First-principles data

HSE06 run on wurtzite aluminum nitride, Sc-O pair (Sc_Al–O_N), charge 0, spin 1/2, about C1 symmetry, nucleus: Al with 4 N at 1.87 to 1.90 Å, 5.31 Å from the atom with the most spin (remark: the isotropic part lacks core polarization) finished: principal ²⁷Al hyperfine value (smallest in size) = 26.2 MHz, principal ²⁷Al hyperfine value (middle in size) = 26.4 MHz, principal ²⁷Al hyperfine value (largest in size) = 31.2 MHz